Q: What does r2SCAN give for the 193Ir Mössbauer spectrum of Li4RhIrGa2 (P-4m2)?
A: The δIS (Ir, rel. to Ir metal) is 0.74 mm/s.

Q: What does r2SCAN+rVV10 give for C10H8CoN6O4S2 (#2)?
A: The elastic tensor component C24 is -0.5 GPa, the elastic tensor component C25 is -1.8 GPa, the elastic tensor component C26 is -9.0 GPa, the elastic tensor component C34 is -5.2 GPa, the elastic tensor component C35 is 4.7 GPa and the elastic tensor component C36 is -3.6 GPa.